Simulation summary

Q: What does LDA give for tetragonal (P42/nmc) ZrO2 co-doped with 6.25 at.% Y and 3.12 at.% W (cation basis) (stress-free, one quasi-random Zr29Y2WO64 cell) (remark: the same calculation in r2SCAN+rVV10 missed its lab check)?
A: The orientationally averaged static dielectric constant, clamped cell is 37.8, the smallest eigenvalue of the static εr tensor at zero strain change is 24.2, the intermediate principal static κ at fixed strain is 41.8 and the largest eigenvalue of the static dielectric tensor at fixed strain is 47.5.